First-principles data

crystal; space group; method; refractive index n (r2SCAN); Δn (r2SCAN)
Na5Li2P5O16; Cc; r2SCAN, on the structure from r2SCAN+rVV10, of the electrons alone, at long wavelengths; 1.496; 0.029